{"compound": "orthorhombic SnGe2", "space_group": "#74", "system": "(100) surface plane, H-passivated thin film, t = 8.4 Å", "method": "DFT (r2SCAN)", "surface energy referenced to the bulk and molecular H2 [J m-2]": 0.305}
{"compound": "orthorhombic ordered Sn0.25Ge0.75", "space_group": "#44", "system": "(110) surface plane, H-passivated thin film, t = 11.9 Å", "method": "PET-MAD-S 1.6 (machine-learned potential)", "surface energy referenced to the bulk and molecular H2 [J m-2]": 0.539}